First-principles data

crystal	symmetry	case	theory	remark	result	experiment
ZnPbHg2SeTe3	Pmm2	cell parameters taken from ZnCdHg2SeTe3	r²SCAN	-	minimum optical phonon frequency ω_min at the Γ point (imaginary modes negative) -30.24 cm^-1	-
chalcopyrite AgInSe2	I-42d	-	LDA	doubtful: it includes the strain energy of another functional's geometry	formation energy -0.33 eV per atom	formation enthalpy = -241.8 kJ/mol
Ag8B3C	Pm-3m	-	HISS	-	theoretical bandgap energy 0.00 eV	-
La2Cr2O3Se2	I4/mmm	-	LAK	not the ground state; doubtful: it includes the strain energy of another functional's geometry	formation energy -2.45 eV per atom	-